{"compound": "Hf0.75Zr0.25O2 in the tetragonal P42/nmc structure with Mg replacing 3.12% of the cations, charge-balanced by vacancies on 1.56% of the O sites", "system": "stress-free, one quasi-random Hf23Zr8MgO63 cell", "method": "LDA", "remark": "not checked against measurements", "mean high-frequency relative permittivity": 5.24}
{"compound": "the aqueous cleavage of the W-O bond of WO2(OH)-OWO2OH (a cluster model of WO3) by HF", "system": "4 further explicit waters, etchant at 1 mol/L, a path on which the metal first binds the new group", "method": "LC-ωPBE-D3(BJ)/SMD//B3LYP-D4", "remark": "this method missed its lab check; includes the metal's uptake of water; the metal may hold too few waters; forms with a further bridge, which can be much lower, were left out", "ΔG of the reactant complex vs. separated reactants (25 °C) [kJ mol⁻¹]": -37.4, "first transition-state Gibbs energy referenced to infinitely separated reactants (tungsten–fluorine bond formation and 2 hydrogen transfers, 25 °C) [kJ mol⁻¹]": -19.5, "Gibbs free energy change from the separated reactants to the bond-intact intermediate bearing a new non-water ligand on the metal center at 25 °C [kJ mol⁻¹]": -70.7, "Gibbs free energy change ΔG on going from the separated reactants to the second TS (W–O scission) at 25 °C [kJ mol⁻¹]": -15.5, "ΔG_PC relative to isolated reactants (T = 25 °C) [kJ mol⁻¹]": -48.1}